Within PET-OMAD-S (machine-learned potential), Zr4Pt2Pd2Al3Ga (space group Imm2) is found to have a shear modulus (Hill average) of 46.52 GPa, a Young's modulus (Hill average) of 125.0 GPa, a highest zone-centre vibration of the computed cell of 330.2 cm⁻¹, an energy of mixing from Zr2PtPdGa2 and Zr2PtPdAl2 in the P-6m2 structure of 1.116 meV/atom, a Poisson's ratio (Hill average) of 0.343 and a longitudinal speed of sound in a polycrystal of 4.598 km/s. The (100) face of NbMo (space group P4/nmm) (6.8 Å film) was studied in HSEsol, where its calculated band gap equals 0.00 eV. Within HSEsol, Mo3VSe7Te (space group Cm) is found to have a density of states within about 0.4 eV of the Fermi level of 0.321 states/eV per atom. P incorporated on the N sublattice in LiBeN (space group P21/c) (1 in 16) was studied in MS0, where its calculated widest gap near the Fermi level equals 2.917 eV and its calculated gap between filled and empty levels equals 2.917 eV. Within TASK, an atomically thin sheet of ordered AuBr0.5I0.5 (space group P42cm) (2 layers) (remark: doubtful) is found to have an electron affinity of 2.52 eV. A neutral Fe-site vacancy (site 2 of 3) in Fe7Ir (space group I4/mmm) (32-atom cell) was studied in r²SCAN, where its mean outward shift of the defect site's first shell of neighbours equals -0.094 Å and its largest shift of a host atom equals 0.100 Å. Sn incorporated on the Ga sublattice (site 1 of 2) in AgAuGa2Se4 (space group I-4) (1 in 10) was studied in SG4, where its calculated gap between filled and empty levels equals 0.000 eV. Within r²SCAN, HfVO4 (space group P2/c) is found to have a magnetic moment of 0.17 μB per atom. Within vdW-DF, the (010) face of In2Al (space group Fddd) (7.2 Å film) (remark: doubtful: it includes the strain energy of another functional's geometry) is found to have a surface energy of 0.40 J/m². Within r²SCAN+rVV10, WHfTe4 (space group Cm) is found to have a mean distance from Te to its 3 nearest neighbours of 2.824 Å. Within PET-MAD-S 1.6 (machine-learned potential), the (110) face of CuGaGe (space group F-43m) (10.2 Å film) is found to have a surface energy of 0.85 J/m². The (11-20) face of LiSnBr3 (space group R3c) (3.6 Å film) was studied in GW (G₀W₀@r²SCAN), where its calculated band gap equals 6.71 eV.